DFT results

Compound	Functional	Calculated band gap [eV]	observed
trigonal Se	DFT-LDA	0.78	band gap = 1.79 eV (hexagonal, polycrystal, 298 K, indirect, from fit to absorption edge, photovoltaic absorption edge)